Calculations on the (11-20) surface of Cs4RbCuSb2 [R-3m] (12.7 Å film) with HSE12 yield a computed band gap of 0.89 eV.
With r2SCAN, we obtain for a thin (001)-oriented layer of HfZr₂Rh₃ (thickness t ≈ 15 Å (ordered-cell indices), Ir substitution at the outermost Rh sites) a computed band gap of 0.00 eV.